DFT results

r²SCAN predicts that Li2IrAg [Fm-3m] has a magnetic moment of 0.00 μB per atom. HSE06 predicts that monoclinic SnGeTe2 [P21/m, No. 11] has a calculated least direct gap of 0.49 eV. HSE06 predicts that tetragonal BeNb2SiO8 [I-4m2, No. 119] has a calculated band gap of 3.97 eV. r²SCAN gives Sc3Zr2N5 [I4/mmm] a magnetic moment of 0.00 μB per atom. r²SCAN predicts that trigonal ScCuZnAsP [P3m1, No. 156] has a volume of 17.1 Å³ per atom. r²SCAN predicts that hexagonal TaGe2 (tantalum digermanide) [P6222, No. 180] (wavelength: 633, thickness: 10) has a yellowness b* of 1, a chroma C* of 2, a share of sunlight that a flat surface absorbs of 45 %, a transmittance of daylight through a film 10 nm thick of 12 %, a width of the hyperbolic range of photon energy of 0.00 eV and a contrast of the reflectance between polarisations at 633 nm of 4 points. r²SCAN gives Hf2CS MAX phase [P63/mmc, No. 194] a magnetic moment of 0.00 μB per atom. rev-vdW-DF2 predicts that rhombohedral Pd2TeSe2 [R-3m, No. 166] has a magnetic moment of 0.00 μB per atom.